Computed values

At the hybrid DFT (HSE06) level, a Sb_Si center in alpha-quartz O2Si (P3221) (spin magnetic moments of 1 and 0 μB in charge states 0 and -1, respectively, metastable in charge state 0) shows a mass-weighted atomic displacement between the relaxed 0 and -1 charge states of 4.09 amu^½ Å and a largest shift in atomic position between the relaxed 0 and -1 charge states of 0.28 Å. At the DD-r2SCAN level, a Cd_i center in diamond cubic Si (Fd-3m) (spin magnetic moments of 1 and 0 μB in charge states +1 and 0, respectively, metastable in charge state 0) (remark: one charge is never the lowest (negative U)) shows a mass-weighted atomic displacement between the relaxed +1 and 0 charge states of 0.25 amu^½ Å and a largest shift in atomic position between the relaxed +1 and 0 charge states of 0.01 Å. At the DD-r2SCAN level, a Re_Si center in β-N4Si3 (spin magnetic moments of 1 and 2 μB in charge states -4 and -5, respectively, metastable in charge state -5) (remark: one charge is never the lowest (negative U); an unsure charge correction) shows a mass-weighted atomic displacement between the relaxed -4 and -5 charge states of 4.04 amu^½ Å and a largest shift in atomic position between the relaxed -4 and -5 charge states of 0.51 Å. At the DD-r2SCAN level, a Br_O center in monoclinic HfO2 (P21/c) (O site in a shell of 3 Hf, mean radius 2.08 Å, charge states +5 and +4 with net moments of 0 μB and 1 μB respectively) (remark: it has rearranged away from the named sites; one charge is never the lowest (negative U); an unsure charge correction) shows a mass-weighted atomic displacement between the relaxed +5 and +4 charge states of 3.46 amu^½ Å and a largest shift in atomic position between the relaxed +5 and +4 charge states of 0.49 Å. According to HISS, a Ga_N center in wurtzite GaN (spin-polarized, total moment 2 μB at charge state 0 and 1 μB at charge state -1) has a mass-weighted atomic displacement between the relaxed 0 and -1 charge states of 1.76 amu^½ Å and a largest shift in atomic position between the relaxed 0 and -1 charge states of 0.11 Å. According to hybrid DFT (HSE06), a Ta_Si center in 4H-CSi (P63mc) (k configuration on the Si sublattice, M(q = 0) = 1 μ_B, M(q = -1) = 2 μ_B) has a mass-weighted atomic displacement between the relaxed 0 and -1 charge states of 2.04 amu^½ Å and a largest shift in atomic position between the relaxed 0 and -1 charge states of 0.14 Å. At the hybrid DFT (HSE06) level, vacant O site near the boundary between non-crystalline Al2O3 and non-crystalline InGaZnO4 (at a depth of 3.2 Å in amorphous Al2O3 from interface 1, 4-fold coordinated by Al) (remark: one site in one model; one charge is only metastable; the defect moves or rebonds away from this site; a lower structure may be missing; this method missed its lab check; includes rebonding) shows a ΔQ between the relaxed geometries of charge states +2 and 0 of 13.5 amu^½ Å.